Formula	Space group	System	Theory	Remark	Result
strontium carbide-II	-	hole carriers	HSE06 with spin–orbit coupling	-	Seebeck coefficient at 900 K and a carrier concentration of 1e+18 cm⁻³ 874 uV/K; Seebeck coefficient at 900 K and a carrier concentration of 1e+19 cm⁻³ 675 uV/K; Seebeck coefficient at 900 K and a carrier concentration of 1e+20 cm⁻³ 477 uV/K; Seebeck coefficient at 900 K and a carrier concentration of 1e+21 cm⁻³ 279 uV/K
Ba(BF4)(PF6)	#189	electrons in the conduction band	r²SCAN with spin–orbit coupling	-	Seebeck coefficient at 900 K and a carrier concentration of 1e+21 cm⁻³ -33 uV/K
Ba3Ca2Si2N6	#15	electrons in the conduction band	HSE06 with spin–orbit coupling	-	Seebeck coefficient at 900 K and a carrier concentration of 1e+21 cm⁻³ -68 uV/K
Li4Ba3Sb4	#71	electrons in the conduction band	HSE06 with spin–orbit coupling	-	Seebeck coefficient at 900 K and a carrier concentration of 1e+18 cm⁻³ -7 uV/K; Seebeck coefficient at 900 K and a carrier concentration of 1e+19 cm⁻³ -16 uV/K
Bi4SnTe7	#164	electrons in the conduction band	r²SCAN with spin–orbit coupling	The undoped crystal's own electrons and holes change the coefficient by 10 μV/K or more up to 10¹⁹ per cm³ at 300 K, up to 10²⁰ at 600 K and up to 10²⁰ at 900 K, and the second set's often at heavier doping and lower temperature too. Those values, of which some even have their sign reversed, hang on the gap, and on giving electrons and holes the same relaxation time. r2SCAN usually makes a gap too narrow. HSE06 gives these bands a gap of 0.06 eV	Seebeck coefficient at 900 K and a carrier concentration of 1e+18 cm⁻³ -25 uV/K; Seebeck coefficient at 900 K and a carrier concentration of 1e+19 cm⁻³ -32 uV/K
skippenite (Bi2TeSe2)	#166	electrons in the conduction band	r²SCAN with spin–orbit coupling	The undoped crystal's own electrons and holes change the coefficient by 10 μV/K or more up to 10¹⁸ per cm³ at 300 K, up to 10¹⁹ at 600 K and up to 10²⁰ at 900 K, and the second set's often at heavier doping and lower temperature too. Those values hang on the gap, and on giving electrons and holes the same relaxation time. r2SCAN usually makes a gap too narrow. HSE06 gives these bands a gap of 0.19 eV	Seebeck coefficient at 900 K and a carrier concentration of 1e+18 cm⁻³ -24 uV/K; Seebeck coefficient at 900 K and a carrier concentration of 1e+19 cm⁻³ -53 uV/K
Bi2Te3	Fmm2	holes	HSE06 with spin–orbit coupling	-	Seebeck coefficient at 900 K and a carrier concentration of 1e+19 cm⁻³ -23 uV/K
KH4F5	I41/a	holes	HSE06 with spin–orbit coupling	The holes are so heavy that they may hop rather than move in bands, which the calculation assumes	Seebeck coefficient at 900 K and a carrier concentration of 1e+18 cm⁻³ 994 uV/K; Seebeck coefficient at 900 K and a carrier concentration of 1e+19 cm⁻³ 796 uV/K; Seebeck coefficient at 900 K and a carrier concentration of 1e+20 cm⁻³ 597 uV/K; Seebeck coefficient at 900 K and a carrier concentration of 1e+21 cm⁻³ 399 uV/K